Calculated properties

At the DFT-r2SCAN level, SnTa14W (space group Cmmm) shows a volume per atom of 18.0 Å³/atom.
At the r2SCAN+rVV10 level, CsBiBeCl6 (space group P3) shows a volume per atom of 29.6 Å³/atom.